We ran band alignment in G0W0 (on r²SCAN's bands) on the (11-22) surface of BaZn(BO3)F in P-6 (remark: a learned potential puts a cut that couldn't be used 0.19 J/m² lower) and found that its E$_{vac}$ − E$_{VBM}$ (G0W0, lowest-energy surface) is 7.77 eV and its one-shot GW electron affinity at the most stable facet is 1.28 eV.